| Formula | Symmetry | System | Method | Result | observed |
|---|---|---|---|---|---|
| Mn2CsAsS | Cmcm | - | GGA-PBE | theoretical least direct gap 0.55 eV | - |
| VBiBa2O6 | Cmc21 | - | r2SCAN meta-GGA | formation energy -2.64 eV per atom | - |
| AlBaBO4 | Pna21 | - | DD-RSH-CAM with spin-orbit coupling | theoretical band gap 8.12 eV | - |
| TlAgF6 | C2 | - | r2SCAN meta-GGA | density 5.95 g/cm³; cohesive energy 2.79 eV/atom | - |
| Al3Pt2La | P6/mmm | - | DFT-LDA | magnetic moment 0.00 μB per atom | - |
| FeNaPO5 | P1 | - | HSE06 hybrid DFT | largest atomic moment 3.89 μB; magnetisation 0.00 T; lead of parallel spins over the best other order -28 meV per magnetic atom | - |
| NbLiN2 | Cm | - | r2SCAN+rVV10 | magnetic moment 0.00 μB per atom | - |
| Bi2Zn2Ba | P4/nmm | - | r2SCAN meta-GGA | formation energy -0.43 eV per atom | - |
| Mn3Co2LiO8 | Cm | - | r2SCAN meta-GGA | formation energy -1.86 eV per atom | - |
| Bi2GdO4I | P4/mmm | - | r2SCAN+rVV10 | formation energy -2.12 eV per atom | - |
| barium zinc oxysulfide | Cmcm | start: r²SCAN | G₀W₀@r2SCAN | least direct gap by G0W0 from r2SCAN 4.22 eV; excess of the least direct gap over the band gap by G0W0 from r2SCAN 0.38 eV | - |
| Cr2Li5O7 | C2/c | - | r2SCAN+U+rVV10 | theoretical band gap 0.75 eV | - |
| V2MnRb2O7 | P42/mnm | - | r2SCAN+U | formation energy -2.39 eV per atom | - |
| Cs2PbSe2 | C2/c | - | GGA-PBE | density 4.65 g/cm³; energy above competing phases -34 meV/atom; cohesive energy 2.83 eV/atom | - |
| SnCdTl2Se4 | I-42m | - | HSEsol | formation energy -0.51 eV per atom | - |
| CoCl2 | Fd-3m | - | r2SCAN+U | largest atomic moment 2.68 μB; magnetisation 0.54 T; lead of parallel spins over the best other order 1 meV per magnetic atom | CoCl2 (rhombohedral, R-3m): ordered moment 3.1 μB (for Co, neutron diffraction) |